Simulation summary

- AlHTe (P6$_{3}$/mmc, hexagonal): r2SCAN+rVV10 volume per atom 20.6 Å³/atom
- Sr3Fe2O5 (Cmmm): r2SCAN+U formation energy -2.39 eV atom⁻¹
- Al$_{2}$NbO$_{5}$ (P2, monoclinic): r2SCAN meta-GGA formation energy -3.07 eV atom⁻¹
- CrMn$_{2}$SiC (Cmcm, orthorhombic): r2SCAN meta-GGA theoretical VBM–CBM gap 0.00 eV